Computed values

O-precovered Ru(0001) (11.8 O per nm²) with adsorbed RuCl, 1.02 nm² cell by RPBE//rev-vdW-DF2 (remark: the same calculation in rev-vdW-DF2 missed its lab check on clean surfaces) => formation energy (against Ru(s), HCl(g) and H2(g)) 0.93 eV, change in adsorption energy from the clean surface (positive if weaker) 1.10 eV